r²SCAN predicts that an interface-adjacent As vacancy in the Al₂O₃/In₀.₅Ga₀.₅As(001) heterostructure with a cation-terminated In₀.₅Ga₀.₅As surface ((2 Ga, 2 In)-coordinated site in In₀.₅Ga₀.₅As, d = 7.9 Å from interface 2, lower cation-terminated (001) face in contact with Al₂O₃) (remark: one site in one model; one charge is only metastable; the same calculation in HSE06 missed its lab check) has a +3/+2 trap level above the In₀.₅Ga₀.₅As valence band edge of -0.31 eV, a +3/+1 trap level above the In₀.₅Ga₀.₅As valence band edge of -0.55 eV, a +2/+1 trap level above the In₀.₅Ga₀.₅As valence band edge of -0.79 eV, a +1/0 trap level above the In₀.₅Ga₀.₅As valence band edge of 0.49 eV, a +1/-1 trap level above the In₀.₅Ga₀.₅As valence band edge of 0.46 eV and a 0/-1 trap level above the In₀.₅Ga₀.₅As valence band edge of 0.43 eV.